Simulation summary

Crystal & Space group & System & Method & Remark & Result \\
\hline
gaseous NbO(OH)3⁻ & - & doublet, anion of: trihydroxooxoniobium & ωB97X-D3(BJ) & - & lowest Hirshfeld spin population on one hydroxo ligand 0.02; highest Hirshfeld spin population on one hydroxo ligand 0.06 \\
polar orthorhombic (Pca21) Hf0.5Zr0.5O2 with Gd on 12.5% of the cation sites and Nb on 12.5% of the cation sites & - & stress-free, one quasi-random Hf12Zr12Gd4Nb4O64 cell, single domain, axis 1 the long one and 3 along the polarization as counted from fluorite & DFT-LDA & not checked against measurements; uncertain, as one strain is very soft & piezoelectric constant d33 -4.1 pm/V; piezoelectric constant d31 -2.0 pm/V; piezoelectric constant d32 -2.4 pm/V; piezoelectric constant d15 -2.4 pm/V; piezoelectric constant d24 10.4 pm/V \\
gaseous MoH(CO)2 & - & name: dicarbonylhydridomolybdenum & r²SCAN-D4//ωB97X-D3(BJ) & not checked against measurements & vertical ionization energy 7.93 eV; vertical electron affinity 1.27 eV \\
RhAl & Pm-3m, cubic & (111) face, slab thickness 15.5 Å, stepped cleavage surface, lateral cell dimensions 4.21 × 7.29 Å, Al at depth 0.60 Å from the uppermost atom & r2SCAN meta-GGA & - & Bader charge 1.62 e; shortest Al-Rh distance 2.508 Å \\
diamond cubic Si & - & In$_{\mathrm{Si}}$–Sn$_{\mathrm{Si}}$ pair, charge 0, spin 1/2, about C3v symmetry, nucleus: Si with 3 Si at 2.34 to 2.35 Å and 1 Sn at 2.52 Å, 2.52 Å from the atom with the most spin, mean of 3 alike & HSE06 hybrid DFT & the isotropic part lacks core polarization & principal ²⁹Si hyperfine value (smallest in size) -4.10 MHz; principal ²⁹Si hyperfine value (middle in size) 6.23 MHz; principal ²⁹Si hyperfine value (largest in size) 7.49 MHz \\
amorphous Al2O3 with 7.2 OH per nm² & - & band of the symmetric Al-O stretch of OH bonded to two Al (mixed with the skeletal bend at Al bonded to five O; one mode per cell), 1.1 nm² cell & rev-vdW-DF2 & such values missed their lab check in r2SCAN+rVV10; one small patch, and a learned potential made the glass; less sure, as it couples to atoms that were held & harmonic wavenumber 614 cm-1 \\
non-crystalline TiO$_{2}$ with 4.1 surface OH groups per square nanometer & - & reaction O-H* + HfCp2Cl2 → O-Hf(C5H5)Cl2* + CpH (with further changes of bonds; HfCp2Cl2 = dichlorobis(cyclopentadienyl)hafnium), 1.46 nm² surface unit cell & HSE06-D3(BJ)//r²SCAN+rVV10 & not checked against measurements; one patch of a glass that a learned potential made & reaction energy (from the separated reactants to the adsorbed products) -1.26 eV \\
isolated Mg⁰–La⁰ atom pair & - & lowest electronic state found, relative to the separated-atom limit & scalar-relativistic CCSD(T) & not checked against measurements & interaction energy (0.25 Å apart) 7195.0 eV; interaction energy (0.3 Å apart) 4786.5 eV; interaction energy (0.35 Å apart) 3290.1 eV; interaction energy (0.4 Å apart) 2308.4 eV; interaction energy (0.45 Å apart) 1666.8 eV; interaction energy (0.5 Å apart) 1240.4 eV \\
heavily beryllium-doped GaAs (F-43m, 1.4×10²¹ dopant atoms/cm³ on 6.25% of the gallium sites) & - & periodic charge-neutral doping, pristine r2SCAN lattice constants, SOC not included & TASK on r²SCAN geometries & not checked against measurements & Fermi level below the valence band edge 0.353 eV; Fermi level below the conduction band edge 1.969 eV \\
pristine W(110) compared to a-Al$_{2}$O$_{3}$ with a surface OH density of 7.2 per nm² & - & initial uptake of tetrakis(dimethylamido)hafnium after the inhibitor acetic acid (100 Pa; a layer with a one-molecule gap in each cell wherever it stays), precursor pressure at the surface 10 Pa & transition-state theory on optB88-vdW//r²SCAN+rVV10 (no better than guessing on published processes) & r2SCAN+rVV10 missed its lab check on sticking probabilities; first steps on ideal surfaces, not a film's selectivity; one patch of a glass that a learned potential made; the slab has a lower form; this approach missed its lab check on selectivity; uptake on Al2O3 may be too low; uptake on W(110) is rough & log10 of the uptake rate on W(110) over that on Al2O3 (150 °C) -11.3; log10 of the uptake rate on W(110) over that on Al2O3 (250 °C) -9.3 \\
the reaction Mo((CH3)3CN)(N(CH3)2)* → Mo(N(CH3)2)* + (CH3)3CN* on Si-terminated Mo3Si(110) & - & - & rev-vdW-DF2 & the barrier may be too low, as DFT didn't follow the whole path & Mo-N distance in the transition state (breaking bond) 2.92 Å; magnitude of the transition state's imaginary frequency (rigid slab) 75 cm-1; net Bader charge on the adsorbate in the transition state -0.88 e; zero-point correction to the forward barrier -0.06 eV \\
aqueous reaction Si(OSiH$_{3}$)$_{2}$(NH$_{2}$)-NHSiH$_{3}$ + H$_{3}$O⁺ (acid hydrolysis of the Si-N bond, silicon oxynitride cluster model) & - & plus 3 explicit H2O, etchant conc. 1 M, proceeding associatively & ωB97M-V/SMD//B3LYP-D4 & this method missed its lab check; the change with temperature is unreliable; ωB97M-V's Si-N barriers are far below those from measured etch rates & Gibbs energy barrier at 80 °C (largest rise from the reactants or any minimum reached first) 35.5 kJ/mol; log10 of the Eyring rate per bond in s⁻¹ (80 °C, 1 mol/L of etchant) 7.6; Gibbs energy barrier at 160 °C (largest rise from the reactants or any minimum reached first) 52.3 kJ/mol; log10 of the Eyring rate per bond in s⁻¹ (160 °C, 1 mol/L of etchant) 6.7 \\
gaseous isopropoxodimethylgallium (GaMe2(OiPr)) & - & Ga atom (bonded to O and 2 C), molecule in vacuo & RPBE ΔSCF on r²SCAN+rVV10 geometries & its lab check passed, but lacked some of these elements; its calibration, in a metal, may not carry over & core-level Ga 2p3/2 binding energy (from the vacuum level, calibrated to one measured line) 1123.12 eV \\
W(110) (clean surface) & - & reaction Mo(NMe2)4 → C8H23MoN4* + H* (by C-H scission; Mo(NMe2)4 = tetrakis(dimethylamido)molybdenum) at a full inhibitor layer of acetylacetone (enol) (bound by Hacac → C5H7O2* + ½ H2; 2.7 per nm²), 10 Pa gas pressure, 1.48 nm² cell & transition-state theory on optB88-vdW//r²SCAN+rVV10 & not checked against measurements; a product has no bond to the surface, and might desorb; with estimated vibrations & log10 of the reverse rate constant in s⁻¹ (250 °C) 0.2 \\
an α-In2Se3-type monolayer of In2Se3 & - & at -4% biaxial strain, in a form with sixfold metals and the middle anion centred (AbCaB), on the polar form's lattice & r2SCAN meta-GGA & not checked against measurements & energy relative to the polar form -4.88 meV per 5-atom cell \\
sublimation La2(C4H14NSi2)6(s) → La2(C4H14NSi2)6(g) (C4H14NSi2 has SMILES C[SiH](C)[N-][SiH](C)C) & - & molecular crystal, sp. gr. P-1, Z(primitive) = 2 & r²SCAN+rVV10//rev-vdW-DF2 & the same calculation in rev-vdW-DF2 missed its lab check on differences between like compounds & static sublimation energy (no vibrations) 193.9 kJ/mol; sublimation enthalpy at 298 K 191.9 kJ/mol \\
gas-phase reaction Al(CH2CHCH2)(C2H5)2 → Al(CH2CHCH2)(C2H5) + C2H5 & - & - & rev-vdW-DF2//PBE0-D3(BJ) & not checked against measurements & reaction enthalpy at 298 K 284.2 kJ/mol \\
gas-phase dissociative ionization e⁻ + Zr(NMe2)2 → Zr(NMe2) + NMe2⁺ + 2 e⁻ & - & - & ωB97M-V//ωB97X-D3(BJ) & not checked against measurements; a ground state's spin is unsure; spin-contaminated; the ion is taken intact, though it has a lower isomer & thermochemical threshold energy at 0 K 12.57 eV \\
β-Si$_{3}$N$_{4}$(0001) with 6.0 surface NH$_{2}$ and 6.0 surface NH species per square nanometre & - & reaction N-H* + MgCp2 → N-Mg(C5H5)* + CpH (first ligand exchange), surface cell area 1.50 nm² & ωB97M-V//r²SCAN+rVV10 & not checked against measurements & adsorption energy before reaction (negative if bound) -0.80 eV; reaction energy (from the separated reactants to the separated products) 0.09 eV; reaction energy (from the separated reactants to the separated products, at the best site found) -0.31 eV; reaction energy (from the separated reactants to the adsorbed products, before desorption) 0.29 eV \\
gas-phase reaction InF3(NHMe2) → InF3 + HNMe2 & - & - & CCSD(T)//PBE0-D3(BJ) & - & bond dissociation enthalpy at 298 K 164.4 kJ/mol \\
anatase polymorph of TiO$_{2}$ doped substitutionally with 2 Ga (for Ti) and interstitially with 2 Li per 8 formula units & - & stress-free P-1 cell, most stable atomic arrangement found & r²SCAN+rVV10 & not checked against measurements & shortest lattice constant 3.797 Å; middle lattice constant 3.871 Å; longest lattice constant 9.372 Å; volume per formula unit 34.44 Å³; largest displacement from an ideal site 0.26 Å \\
unsupported (101) nanosheet comprising 5 cationic layers of t-HfO$_{2}$ (P42/nmc) & - & hkl in the 3.6 × 3.6 × 5.2 Å cell setting, 3 H$_{2}$O/45 Å² adsorbed on each face & r²SCAN+rVV10 & not checked against measurements; it may have no barrier to the lower form; only metastable & spacing between cation layers 1 and 2 (counted from the surface, mean of both faces) 3.025 Å; spacing between cation layers 2 and 3 (counted from the surface, mean of both faces) 2.968 Å \\
C & Fd-3m & Sn on C's site, neutral, 1e20 defects/cm³ & HSE06 (partly with r²SCAN force constants) + T-matrix and Boltzmann transport & the same calculation in r2SCAN missed its lab check; from a small supercell, whose images affect the defect strongly & mean phonon-defect scattering rate from the mass change alone (4 THz) 5.7 ns⁻¹; mean phonon-defect scattering rate from the mass change alone (6 THz) 96 ns⁻¹; mean phonon-defect scattering rate from the mass change alone (8 THz) 950 ns⁻¹; mean phonon-defect scattering rate from the mass change alone (12 THz) 110 ns⁻¹; mean phonon-defect scattering rate from the mass change alone (16 THz) 62 ns⁻¹; mean phonon-defect scattering rate from the mass change alone (24 THz) 75 ns⁻¹ \\
low-density amorphous InGaZnO$_{4}$ (5.24 g/cm³) & - & O atom (neighbours Zn at 1.92 Å (which has 4 O), Ga at 1.92 Å (4 O), Ga at 1.94 Å (4 O), Zn at 2.40 Å (4 O); 2.75 Å from the defect) at an O vacancy holding one H (charge +1; as H on metal; the missing O was bonded to 2 In and 2 Zn; nearest metals In at 2.0 Å, Zn at 2.2 Å, In at 2.2 Å, Zn at 2.3 Å and Ga at 3.4 Å) & r²SCAN ΔSCF & not checked against measurements; a learned potential made the glass; without the cell's charged background, about 0.2 eV higher per unit of positive charge & core-level O 1s binding-energy shift (relative to its element's mean in the defect-free film) 0.73 eV \\